lead oxide (Pb2O3) (space group No. 14) by r²SCAN -> optical dielectric constant calculated with r2SCAN 6.52
CaZn(SO4)2 (space group No. 118) by HSE06 -> ΔEf -1.90 eV per atom
double perovskite Ba2DySbO6, neutral oxygen vacancy defect by r²SCAN (remark: 4f moments left out) -> change in total cell magnetization due to one vacancy 0.00 μ_B
Mo2PS2 (space group No. 194) by r²SCAN -> calculated band gap 0.00 eV
Co-Ga-Sn compound Co15Ga16Sn (space group No. 225) by r²SCAN -> average volume per atom 12.2 Å3/atom
Ag24(NO4)(AsO4)7 (space group No. 197) by HSE06 -> net magnetic moment μ 0.00 μ_B/atom
Ni8Al15SiO32 (space group Cmm2) by r²SCAN -> average volume per atom 9.2 Å3/atom
calcium copper oxide (Ca15CuO16) (space group No. 119) by r²SCAN0 -> average volume per atom 13.0 Å3/atom